Computed values

Within r²SCAN, Sc4Rh2InGa (R-3m, #166) (remark: metallic, and in good metals electrons carry most of the heat) is found to have a Pugh's ratio B/G of 3.17, a longitudinal wave speed cL of 4.96 km s⁻¹, a shear wave velocity of 2.34 km s⁻¹, an average speed of sound of 2.63 km s⁻¹, a Debye temperature (ΘD) of 296 K and a κph,min of 0.77 W/m·K.

Within r2SCAN+rVV10, C12H8CaN2O6 (P21/c, #14) is found to have a Pugh's ratio B/G of 2.84, a longitudinal wave speed cL of 4.55 km s⁻¹, a shear wave velocity of 2.23 km s⁻¹, an average speed of sound of 2.50 km s⁻¹, a Debye temperature (ΘD) of 349 K and a κph,min of 1.1 W/m·K.

Mg3Rh2Ga4 (C2/m, #12) was studied in r²SCAN (remark: metallic, and in good metals electrons carry most of the heat), where its Pugh's ratio B/G equals 2.28, its longitudinal wave speed cL equals 5.03 km s⁻¹, its shear wave velocity equals 2.65 km s⁻¹, its average speed of sound equals 2.96 km s⁻¹, its Debye temperature (ΘD) equals 347 K and its κph,min equals 0.89 W/m·K.

Within r²SCAN, HgCrO4 (P21/c, #14) is found to have a Pugh's ratio B/G of 1.90, a longitudinal wave speed cL of 2.82 km s⁻¹, a shear wave velocity of 1.57 km s⁻¹, an average speed of sound of 1.75 km s⁻¹, a Debye temperature (ΘD) of 213 K and a κph,min of 0.56 W/m·K.

ScHf2Ni4Si4 (Immm, #71) was studied in r²SCAN (remark: metallic, and in good metals electrons carry most of the heat), where its Pugh's ratio B/G equals 1.53, its longitudinal wave speed cL equals 6.34 km s⁻¹, its shear wave velocity equals 3.74 km s⁻¹, its average speed of sound equals 4.15 km s⁻¹, its Debye temperature (ΘD) equals 512 K and its κph,min equals 1.3 W/m·K.

Within r²SCAN, Ho2SbO2 (I4/mmm, #139) (remark: metallic, and in good metals electrons carry most of the heat) is found to have a Pugh's ratio B/G of 2.22, a longitudinal wave speed cL of 4.00 km s⁻¹, a shear wave velocity of 2.12 km s⁻¹, an average speed of sound of 2.37 km s⁻¹, a Debye temperature (ΘD) of 264 K and a κph,min of 0.64 W/m·K.

Mg3Hf2 (R-3m, #166) was studied in r²SCAN (remark: metallic, and in good metals electrons carry most of the heat), where its Pugh's ratio B/G equals 2.31, its longitudinal wave speed cL equals 3.92 km s⁻¹, its shear wave velocity equals 2.06 km s⁻¹, its average speed of sound equals 2.30 km s⁻¹, its Debye temperature (ΘD) equals 242 K and its κph,min equals 0.56 W/m·K.

Sc4MgCuGa2 (R-3m) was studied in r²SCAN (remark: metallic, and in good metals electrons carry most of the heat), where its Pugh's ratio B/G equals 1.67, its longitudinal wave speed cL equals 5.67 km s⁻¹, its shear wave velocity equals 3.27 km s⁻¹, its average speed of sound equals 3.63 km s⁻¹, its Debye temperature (ΘD) equals 405 K and its κph,min equals 0.95 W/m·K.

ilmenite NaBiO3 (R-3) was studied in r²SCAN, where its Pugh's ratio B/G equals 2.14, its longitudinal wave speed cL equals 4.12 km s⁻¹, its shear wave velocity equals 2.21 km s⁻¹, its average speed of sound equals 2.47 km s⁻¹, its Debye temperature (ΘD) equals 303 K and its κph,min equals 0.81 W/m·K.

Mg3MnSe4 (P-43m, #215) was studied in r2SCAN+rVV10, where its Pugh's ratio B/G equals 3.17, its longitudinal wave speed cL equals 4.54 km s⁻¹, its shear wave velocity equals 2.14 km s⁻¹, its average speed of sound equals 2.41 km s⁻¹, its Debye temperature (ΘD) equals 243 K and its κph,min equals 0.56 W/m·K.

Ba2NBr (R-3m, #166) was studied in r2SCAN+rVV10, where its Pugh's ratio B/G equals 2.24, its longitudinal wave speed cL equals 3.66 km s⁻¹, its shear wave velocity equals 1.94 km s⁻¹, its average speed of sound equals 2.17 km s⁻¹, its Debye temperature (ΘD) equals 210 K and its κph,min equals 0.45 W/m·K.

ordered AlSb0.5P0.5 (I-42d, #122) was studied in r2SCAN+rVV10, where its Pugh's ratio B/G equals 1.78, its longitudinal wave speed cL equals 6.00 km s⁻¹, its shear wave velocity equals 3.40 km s⁻¹, its average speed of sound equals 3.78 km s⁻¹, its Debye temperature (ΘD) equals 388 K and its κph,min equals 0.85 W/m·K.

Within r²SCAN, MgHf3Pd4 (P4/mmm, #123) (remark: metallic, and in good metals electrons carry most of the heat) is found to have a Pugh's ratio B/G of 4.19, a longitudinal wave speed cL of 4.01 km s⁻¹, a shear wave velocity of 1.71 km s⁻¹, an average speed of sound of 1.93 km s⁻¹, a Debye temperature (ΘD) of 220 K and a κph,min of 0.61 W/m·K.

Within r²SCAN, Sc2TiZn (P4/mmm, #123) (remark: metallic, and in good metals electrons carry most of the heat) is found to have a Pugh's ratio B/G of 1.63, a longitudinal wave speed cL of 5.67 km s⁻¹, a shear wave velocity of 3.29 km s⁻¹, an average speed of sound of 3.65 km s⁻¹, a Debye temperature (ΘD) of 401 K and a κph,min of 0.93 W/m·K.

Within r2SCAN+rVV10, C8H10FeO4 (P-1, #2) is found to have a Pugh's ratio B/G of 1.72, a longitudinal wave speed cL of 4.13 km s⁻¹, a shear wave velocity of 2.37 km s⁻¹, an average speed of sound of 2.63 km s⁻¹, a Debye temperature (ΘD) of 377 K and a κph,min of 1.1 W/m·K.

Within r²SCAN, GdPdSb2 (P4/nmm, #129) (remark: metallic, and in good metals electrons carry most of the heat) is found to have a Pugh's ratio B/G of 2.33, a longitudinal wave speed cL of 3.58 km s⁻¹, a shear wave velocity of 1.87 km s⁻¹, an average speed of sound of 2.09 km s⁻¹, a Debye temperature (ΘD) of 216 K and a κph,min of 0.49 W/m·K.

Within r²SCAN, CoRuSi (Pnma) (remark: metallic, and in good metals electrons carry most of the heat) is found to have a Pugh's ratio B/G of 3.34, a longitudinal wave speed cL of 6.11 km s⁻¹, a shear wave velocity of 2.83 km s⁻¹, an average speed of sound of 3.19 km s⁻¹, a Debye temperature (ΘD) of 415 K and a κph,min of 1.3 W/m·K.

Sr2AgGe3 (Fmmm) was studied in r²SCAN (remark: metallic, and in good metals electrons carry most of the heat), where its Pugh's ratio B/G equals 1.40, its longitudinal wave speed cL equals 4.40 km s⁻¹, its shear wave velocity equals 2.66 km s⁻¹, its average speed of sound equals 2.94 km s⁻¹, its Debye temperature (ΘD) equals 298 K and its κph,min equals 0.63 W/m·K.

ZrNb2As (Cmcm, #63) was studied in r²SCAN (remark: metallic, and in good metals electrons carry most of the heat), where its Pugh's ratio B/G equals 1.91, its longitudinal wave speed cL equals 5.94 km s⁻¹, its shear wave velocity equals 3.30 km s⁻¹, its average speed of sound equals 3.67 km s⁻¹, its Debye temperature (ΘD) equals 412 K and its κph,min equals 0.99 W/m·K.

Ba2PdF6 (Cmce) was studied in r²SCAN, where its Pugh's ratio B/G equals 3.66, its longitudinal wave speed cL equals 4.05 km s⁻¹, its shear wave velocity equals 1.81 km s⁻¹, its average speed of sound equals 2.04 km s⁻¹, its Debye temperature (ΘD) equals 231 K and its κph,min equals 0.62 W/m·K.

Within r²SCAN, AgZn2GaSe4 (Pm) is found to have a Pugh's ratio B/G of 2.78, a longitudinal wave speed cL of 3.95 km s⁻¹, a shear wave velocity of 1.95 km s⁻¹, an average speed of sound of 2.19 km s⁻¹, a Debye temperature (ΘD) of 226 K and a κph,min of 0.53 W/m·K.

Within r²SCAN, Y3Pd4Al7 (C2/m, #12) (remark: metallic, and in good metals electrons carry most of the heat) is found to have a Pugh's ratio B/G of 2.40, a longitudinal wave speed cL of 5.44 km s⁻¹, a shear wave velocity of 2.82 km s⁻¹, an average speed of sound of 3.15 km s⁻¹, a Debye temperature (ΘD) of 356 K and a κph,min of 0.89 W/m·K.

Within r²SCAN, La2CoSn2 (C2/m, #12) (remark: metallic, and in good metals electrons carry most of the heat) is found to have a Pugh's ratio B/G of 1.57, a longitudinal wave speed cL of 3.62 km s⁻¹, a shear wave velocity of 2.13 km s⁻¹, an average speed of sound of 2.36 km s⁻¹, a Debye temperature (ΘD) of 233 K and a κph,min of 0.48 W/m·K.

YMg4Ga2 (P42/mnm, #136) was studied in r²SCAN (remark: metallic, and in good metals electrons carry most of the heat), where its Pugh's ratio B/G equals 2.05, its longitudinal wave speed cL equals 4.99 km s⁻¹, its shear wave velocity equals 2.71 km s⁻¹, its average speed of sound equals 3.02 km s⁻¹, its Debye temperature (ΘD) equals 324 K and its κph,min equals 0.75 W/m·K.

Zr6VTe2 (P-62m) was studied in r²SCAN (remark: metallic, and in good metals electrons carry most of the heat), where its Pugh's ratio B/G equals 2.15, its longitudinal wave speed cL equals 4.92 km s⁻¹, its shear wave velocity equals 2.64 km s⁻¹, its average speed of sound equals 2.95 km s⁻¹, its Debye temperature (ΘD) equals 314 K and its κph,min equals 0.73 W/m·K.

Within r²SCAN, Ca2ZnN2 (C2/m) is found to have a Pugh's ratio B/G of 2.03, a longitudinal wave speed cL of 5.64 km s⁻¹, a shear wave velocity of 3.08 km s⁻¹, an average speed of sound of 3.43 km s⁻¹, a Debye temperature (ΘD) of 403 K and a κph,min of 1.0 W/m·K.

Within r2SCAN+U, La4Ti5Si4O22 (C2/m, #12) is found to have a Pugh's ratio B/G of 2.15, a longitudinal wave speed cL of 7.19 km s⁻¹, a shear wave velocity of 3.85 km s⁻¹, an average speed of sound of 4.30 km s⁻¹, a Debye temperature (ΘD) of 556 K and a κph,min of 1.6 W/m·K.

Pd6AuIn8 (R-3) was studied in r²SCAN (remark: metallic, and in good metals electrons carry most of the heat), where its Pugh's ratio B/G equals 3.03, its longitudinal wave speed cL equals 3.98 km s⁻¹, its shear wave velocity equals 1.91 km s⁻¹, its average speed of sound equals 2.15 km s⁻¹, its Debye temperature (ΘD) equals 236 K and its κph,min equals 0.59 W/m·K.

Within r²SCAN, SrCaMgGa (F-43m) (remark: metallic, and in good metals electrons carry most of the heat) is found to have a Pugh's ratio B/G of 1.53, a longitudinal wave speed cL of 4.21 km s⁻¹, a shear wave velocity of 2.49 km s⁻¹, an average speed of sound of 2.75 km s⁻¹, a Debye temperature (ΘD) of 265 K and a κph,min of 0.53 W/m·K.

NiCO4 (P21) was studied in r2SCAN+U, where its Pugh's ratio B/G equals 2.25, its longitudinal wave speed cL equals 5.85 km s⁻¹, its shear wave velocity equals 3.09 km s⁻¹, its average speed of sound equals 3.46 km s⁻¹, its Debye temperature (ΘD) equals 470 K and its κph,min equals 1.4 W/m·K.

Within r²SCAN, Ca13Ir2 (P-1) (remark: metallic, and in good metals electrons carry most of the heat) is found to have a Pugh's ratio B/G of 1.61, a longitudinal wave speed cL of 3.60 km s⁻¹, a shear wave velocity of 2.10 km s⁻¹, an average speed of sound of 2.33 km s⁻¹, a Debye temperature (ΘD) of 206 K and a κph,min of 0.38 W/m·K.

Within r²SCAN, La3Al2Ge4 (C2/m) (remark: metallic, and in good metals electrons carry most of the heat) is found to have a Pugh's ratio B/G of 2.76, a longitudinal wave speed cL of 4.19 km s⁻¹, a shear wave velocity of 2.07 km s⁻¹, an average speed of sound of 2.32 km s⁻¹, a Debye temperature (ΘD) of 242 K and a κph,min of 0.57 W/m·K.